Simulation summary

* MnNi3Be4 (I4/mmm): r2SCAN+rVV10 density 6.13 g/cm³, energy above competing phases 27 meV/atom, cohesive energy 4.58 eV/atom, states at Fermi level 0.26 per eV per atom
* HoZrS2 (P6_3/mmc): DFT (PBE) shear modulus 76 GPa, Young's modulus 186 GPa
* Pb2InO3Br (P222_1): r2SCAN+rVV10 formation energy -1.4 eV/atom
* Tl2AlF5 (P4/mmm): r2SCAN meta-GGA density 6.06 g/cm³, energy above competing phases 12 meV/atom, cohesive energy 4.44 eV/atom
* GaVO4 (Imma): r2SCAN meta-GGA magnetic moment 0.0 μB/atom
* Yb2Mg(BO3)2 (R-3m): HSE06 hybrid DFT calculated band gap 2.5 eV
* TeSe2 (C2/m): r2SCAN+D4 calculated least direct gap 0.91 eV
* AgFe2GaTe4 (I-42m): HSE06 hybrid DFT calculated band gap 1.9 eV
* Y2Os3Ir (P63/mmc): DFT (PBE) volume 18 Å³/atom
* CsBaTa2S6 (P-6): r2SCAN meta-GGA magnetic moment 0.0 μB/atom
* MnTa3O6 (Immm): DFT (PBE) density 9.68 g/cm³, energy above competing phases 168 meV/atom, cohesive energy 6.96 eV/atom, states at Fermi level 0.35 per eV per atom
* Fe2O(PO4)F (Cc): DFT (PBE) volume 19 Å³/atom
* Ti4SiC3 MAX phase: r2SCAN meta-GGA magnetic moment 0.0 μB/atom
* Li2HfV2O5 (C2/m): r2SCAN meta-GGA largest atomic moment 2.02 μB, magnetisation 0.00 T, lead of parallel spins over the best other order -313 meV per magnetic atom
* BaAl2Si2 (I4/mmm): r2SCAN meta-GGA formation energy -0.2 eV/atom
* LiLaMg2 (Fm-3m): r2SCAN meta-GGA volume 27 Å³/atom